Pb_Ta in B-tantalum pentoxide [C2/c] was studied in DD-RSH-CAM (remark: this method missed its lab check), where its lowest stable charge equals -3 e.

N_Ge in zinc-blende GeSi [F-43m] was studied in DD-RSH-CAM (remark: this method missed its lab check), where its lowest stable charge equals -1 e.

Within r²SCAN with HSE06 band edges, Ru_i in diamond cubic silicon (remark: a lower state may be missing; a charge may not be stable) is found to have a lowest stable charge of -1 e.

Within HSE06, Cu_W in 2H-tungsten disulfide (remark: a lower state may be missing; this method missed its lab check) is found to have a lowest stable charge of -2 e.

As_O in alpha-quartz silica was studied in DD-RSH-CAM (remark: this method missed its lab check), where its lowest stable charge equals -1 e.

Within HSE06, interstitial As in Si2CN4 [Aea2] (remark: a lower state may be missing; a further charge may be stable; the carriers may be the host's own; a charge may not be stable; this method missed its lab check) is found to have a lowest stable charge of -3 e.

Within r²SCAN with HSE06 band edges, interstitial Mn in rutile TiO2 [P42/mnm] (remark: a lower state may be missing; a further charge may be stable) is found to have a lowest stable charge of 0.00 e.

Rh_Ga in indium gallium zinc oxide [R3m] was studied in HSE06, where its lowest stable charge equals -1 e.

Within DD-RSH-CAM, Ge on Zr's site in ZrO2 [Pca21] (remark: a further charge may be stable) is found to have a lowest stable charge of -2 e.

Fe on C's site in 4H-SiC [P63mc] (on the 2a site with 4 Si neighbours at a mean 1.89 Å) was studied in HSE06 (remark: a charge may not be stable; a further charge may be stable; this method missed its lab check), where its lowest stable charge equals -2 e.

F_C in carbon [Fd-3m] was studied in r²SCAN with HSE06 band edges (remark: a further charge may be stable), where its lowest stable charge equals -1 e.

Zr_Al in rhombohedral aluminum fluoride was studied in HSE06 (remark: a charge may not be stable; this method missed its lab check), where its lowest stable charge equals -2 e.

Hf_Ga in zinc-blende gallium antimonide was studied in HSE06 (remark: a charge may not be stable; this method missed its lab check), where its lowest stable charge equals -1 e.

Ta_i in GeSi3 [P-4m2] (atomically ordered alloy) was studied in HSE06 (remark: a lower state may be missing; this method missed its lab check), where its lowest stable charge equals 0.00 e.

Ag_i in bixbyite indium oxide [Ia-3] was studied in DD-RSH-CAM (remark: a lower state may be missing; a further charge may be stable; this method missed its lab check), where its lowest stable charge equals 0.00 e.

Within DD-RSH-CAM, Ru_Be in wurtzite beryllium oxide (remark: a further charge may be stable) is found to have a lowest stable charge of -4 e.